Simulation summary

Calculations on layered hexagonal (held flat) Al0.67Sc0.33N with Ca on 6.25% of the cation sites and compensating vacancies on 2.08% of the N sites (stress-free, one quasi-random Al29Sc16Ca3N47 cell) with DFT-PBEsol (remark: not checked against measurements) yield a cell parameter a of 3.491 Å and a c of 4.293 Å.
With transition-state theory with Eckart tunneling on PW6B95-D3(BJ)//ωB97X-D3(BJ), we obtain for the gas-phase protolysis MoCp(CO)2(NO) + HCl → MoCl(CO)2(NO) + CpH (remark: the same calculation in ωB97M-V missed its lab check on rates) a common logarithm of the high-pressure limiting rate coefficient in cm³ molecule⁻¹ s⁻¹ at 100 °C of -29.1, a common logarithm of the high-pressure limiting rate coefficient in cm³ molecule⁻¹ s⁻¹ at 200 °C of -25.8, a common logarithm of the high-pressure limiting rate coefficient in cm³ molecule⁻¹ s⁻¹ at 300 °C of -23.7 and a common logarithm of the high-pressure limiting rate coefficient in cm³ molecule⁻¹ s⁻¹ at 400 °C of -22.2.
Calculations on rutile TiO₂ with 2 Ti replaced by Ga and 1 oxygen vacancy in a supercell of 8 formula units (most stable arrangement found, (001)-oriented film, -2% in-plane biaxial strain, P1 symmetry, axes of the ideal rutile cell, a ≤ b) with DFT-PBEsol (remark: not checked against measurements; functionals disagree on whether it's polar; the cell is polar, so this may be a frozen ferroelectric's response; undoped rutile TiO2 comes out much too soft; includes local shifts around the defects) yield an ionic polarisation using formal charges of 13.6 μC cm⁻².
Calculations on an isolated pair of neutral Nb and Bi atoms (lowest electronic state found, head-on collision, by centre-of-mass energy) with scalar-relativistic MP2 (remark: not checked against measurements; lacks spin-orbit coupling, which matters here; less sure, as one determinant describes the pair poorly) yield a minimum interatomic separation R_min in a collision at 30 eV of 1.572 Å.
Calculations on a 3-layer stack of WSe2 in AbA CaC AbA stacking (sites lettered from the bottom, anions in capitals, doped by two symmetric gates, carriers at 300 K, atoms held fixed) with DFT (LDA) (remark: not checked against measurements) yield a fraction of holes in layer 1 from the bottom at p = 3×10¹³ cm⁻² of 0.25, a fraction of holes in layer 2 from the bottom at p = 3×10¹³ cm⁻² of 0.50, a fraction of holes in layer 3 from the bottom at p = 3×10¹³ cm⁻² of 0.25, a fraction of holes in layer 1 from the bottom at p = 1×10¹³ cm⁻² of 0.23, a fraction of holes in layer 2 from the bottom at p = 1×10¹³ cm⁻² of 0.55 and a fraction of holes in layer 3 from the bottom at p = 1×10¹³ cm⁻² of 0.23.
Calculations on bulk antipolar orthorhombic (Pbca) ZrO2 with LDA on r²SCAN+rVV10 geometries (remark: not checked against measurements) yield a total energy relative to the bulk m-phase (P21/c) of 26.4 meV per cation.
With r²SCAN+rVV10 with HSE06 band edges, we obtain for the Ge_Se defect in α-arsenic triselenide (4e Wyckoff site, 2 As neighbours, mean distance 2.43 Å) (remark: such peaks were too low in GaN) a vertical emission energy for radiative hole capture by the -1 state of 0.54 eV.
With scalar-relativistic PBE0, we obtain for the gallium–zirconium neutral-atom pair in isolation (zero of energy at infinitely separated atoms, lowest electronic state obtained) (remark: not checked against measurements) a V(r = 1.3 Å) of 39.37 eV, a V(r = 1.4 Å) of 25.91 eV, a V(r = 1.5 Å) of 17.05 eV, a V(r = 1.6 Å) of 10.89 eV, a V(r = 1.8 Å) of 3.941 eV and a V(r = 2 Å) of 0.839 eV.
Calculations on a Ga atom (bonded to 5 O; to 4 O without the defect; 2.57 Å from the defect) at interstitial H (charge -1; as a hydroxyl; nearest metals Zn at 2.4 Å, Ga at 2.6 Å, Ga at 2.7 Å, Zn at 3.0 Å and Ga at 3.0 Å) in amorphous indium gallium zinc oxide with an atomic ratio of In:Ga:Zn = 1:1:2 with LAK on r²SCAN geometries (remark: such values missed their lab check; a learned potential made the glass; metals trap two of the electrons, and in HSE06 such forms are almost never as stable as charge +1) yield a quadrupole interaction constant C_Q of the ⁷¹Ga nucleus of 11.3 MHz.
Calculations on ion-pair production in the gas phase (e + GaHI₂ → GaI₂⁺ + H⁻ + e) with ωB97M-V//ωB97X-D3(BJ) (remark: not checked against measurements) yield a thermochemical onset at 0 K of 9.69 eV.
Calculations on an In atom (neighbours O at 2.13, 2.13, 2.16, 2.21, 2.21 and 2.42 Å; nearest metal In at 3.16 Å; 4.59 Å from the defect) at an O vacancy (charge +1; the missing O was bonded to 1 In, 1 Ga and 1 Zn; nearest metals Zn at 1.8 Å, In at 1.9 Å, Ga at 2.4 Å, Zn at 3.0 Å and In at 3.3 Å) in amorphous indium gallium zinc oxide with an atomic ratio of In:Ga:Zn = 2:1:2 with HSE06 on r²SCAN geometries (remark: not checked against measurements; a learned potential made the glass; this method's Ga and In couplings were 30 to 70% too small in two measured radicals; the isotropic part lacks core polarization; this form is never the stable one in HSE06) yield a ¹¹⁵In hyperfine tensor average (Axx + Ayy + Azz)/3 of 72.1 MHz, a smallest-magnitude eigenvalue of the In-115 hyperfine matrix of 69.9 MHz, a principal value of A(¹¹⁵In) with the second-largest magnitude of 70.2 MHz and a ¹¹⁵In hyperfine interaction along the principal axis of strongest coupling of 76.1 MHz.
Calculations on Ru self-diffusion along the (20-21)[1-210] symmetric tilt grain boundary in hcp Ru with RPBE (remark: the same calculation in r2SCAN missed its lab check) yield a VFE of Ru of 1.74 eV and a self-interstitial formation energy E_f^SIA of Ru of 4.35 eV.
Calculations on the breaking of the Ge-Si bond in a cluster model of SiGe, GeH(SiH₃)F-SiH₃, on reaction with HF₂⁻ in the aqueous phase (associative attack at 1 molar etchant, with 3 more water molecules included explicitly) with r²SCAN-D4/SMD//B3LYP-D4 (remark: this method missed its lab check; no saddle was found, so a constrained structure stands in for it) yield a ΔG‡(TS2) with respect to the separated reactants for Ge–Si bond scission at 25 °C of 142.7 kJ mol⁻¹.
Calculations on an O vacancy in amorphous In-Ga oxide (In:Ga = 1:2) (Fermi level at the conduction band minimum, against ½O2) with DFT-r2SCAN (remark: a learned potential made the glass; not checked against measurements) yield a standard deviation of the defect formation energy across sites (q = +2) of 0.79 eV.
With DFT-r2SCAN, we obtain for the Ag_Ga defect in GaN (gallium nitride) (total magnetic moment 1 μB for q = -1 and 0 μB for q = -2, metastable configuration at q = -1) (remark: this method missed its lab check) a (-1/-2) CTL above the VBM of 1.51 eV and a (-1/-2) CTL below the CBM of 0.86 eV.
Calculations on the reaction N-H* + GeH4 → N-GeH3* + H2 on amorphous Si3N4 with 4.3 NH2 and 4.3 NH per nm² (1.16 nm² cell, gas at 10 Pa) with transition-state theory on optB88-vdW//r²SCAN+rVV10 (remark: r2SCAN+rVV10 missed its lab check on sticking probabilities; its edge-sharing tetrahedra may be unusually reactive; one patch of a glass that a learned potential made; the slab has a lower form) yield an Arrhenius activation energy for reaction from the adsorbed state (250 °C) of 1.83 eV, a log10[k(250 °C)/s⁻¹] for the adsorbed precursor state reacting of -6.4, a log10(k_−1/s⁻¹) for the reverse step at 250 °C of -6.7 and a log10 of the reactive sticking coefficient at 250 °C of -18.2.
Calculations on a Zn atom (bonded to 5 O; 2.57 Å from the defect) at interstitial H (charge -1; as a hydroxyl; nearest metals Ga at 2.4 Å, Zn at 2.5 Å, Zn at 2.5 Å, Zn at 2.6 Å and Zn at 3.0 Å) in amorphous Ga-Zn-O with Ga:Zn = 1:2 with LAK on r²SCAN geometries (remark: such values missed their lab check; a learned potential made the glass; it may ionize in a larger cell; metals trap two of the electrons, and in HSE06 such forms are almost never as stable as charge +1) yield a ⁶⁷Zn NQCC (C_Q) of 24.2 MHz.
Calculations on the unimolecular decomposition of GeH₂FCl(g) to GeH₂F(g) and Cl(g) with PBE0-D3(BJ)//ωB97X-D3(BJ) (remark: not checked against measurements) yield a BDE at 0 K of 4.15 eV.
Calculations on MoO2Cl2 adsorbed on a full inhibitor layer of aniline (bound by aniline → C6H6N* + H*; 1.4 per nm²) on dried a-SiO₂ with strained, exposed Si sites and 1.4 free OH/nm² (1.45 nm² surface unit cell) with r²SCAN+rVV10 (remark: not checked against measurements; one patch of a glass that a learned potential made; the slab has a lower form) yield a ΔE_ads for the molecularly adsorbed state (negative = stable) of -0.79 eV.
With HISS, we obtain for interstitial hydrogen in amorphous indium gallium oxide (In:Ga = 1:1) (mean across samples) (remark: a learned potential made the glass; not checked against measurements) a position of the (+1/-1) defect level below the bottom of the conduction band (energetically most favourable site for each charge, hydride centres only at -1) of -0.70 eV.
With DFT-r2SCAN, we obtain for an H atom (of a hydroxyl; nearest O at 1.020 and 1.54 Å; its O has In at 2.16 Å (which has 5 O), In at 2.24 Å (6 O), In at 2.30 Å (6 O)) at interstitial H (charge +1; as a hydroxyl; nearest metals In at 2.3 Å, In at 2.6 Å, In at 2.7 Å, In at 2.7 Å and Ga at 3.0 Å) in amorphous indium gallium zinc oxide with an atomic ratio of In:Ga:Zn = 2:2:1 (remark: such values missed their lab check, which had only other elements; a learned potential made the glass; includes a lasting rearrangement of the glass) a NQCC C_Q for ²H of 0.153 MHz and a quadrupole asymmetry parameter η of 0.07.
Calculations on an antiparallel bilayer of boron phosphide on MoS2 sliding from AbA Ba to AbA Cb stacking (stacking notation starts at the bottom, capitals mark anions, common in-plane lattice imposed on the layers) with r²SCAN+rVV10 (remark: not checked against measurements) yield an a-axis lattice constant of 3.185 Å, an in-plane strain εxx = εyy of the MoS₂ layer of 0.45 %, a biaxial strain of the boron phosphide layer of -0.41 %, an electrostatic potential step change (top − bottom, in vacuum) of 123.8 mV, a switchable 2D polarization (half the absolute change in out-of-plane dipole moment per unit area) of 0.548 pC/m and an interlayer binding energy (in AbA Cb stacking) of 20.28 meV/Å².
With PBEsol + Kubo-Greenwood, we obtain for randomly located nitrogen interstitial defects (N_i) in W (tungsten) (space group Im3̄m, #229) (6.0 defects per 100 lattice sites, static lattice, directionally averaged) (remark: not checked against measurements; spin-orbit coupling, which is left out, would probably raise it) an electrical resistivity in the T → 0 limit of 41.4 micro-ohm cm and a specific residual resistivity of the defects ρ0/c of 6.9 μΩ cm per % of sites.
Calculations on the Ge_B defect in zincblende boron phosphide (space group F4̄3m, #216) (defect charge +1, concentration 1e20 cm⁻³, carrier-phonon scattering not included) with PBEsol (partly with r²SCAN force constants) + T-matrix and Boltzmann transport (remark: the same calculation in r2SCAN missed its lab check on dopants that give free carriers; from a small supercell, whose images affect the defect strongly) yield a phonon heat conductivity at a temperature of 200 K of 272 W/(m K), a phonon heat conductivity at a temperature of 400 K of 130 W/(m K) and a phonon heat conductivity at a temperature of 600 K of 91.5 W/(m K).